First-principles data

formula & symmetry & system & method & atomic volume [Å³ per atom] \\
\hline
ordered Cs$_{0.25}$K$_{0.75}$Cl & Pm$\bar{3}$m & (001) plane strained biaxially by +0.8% & GGA-PBE & 37 \\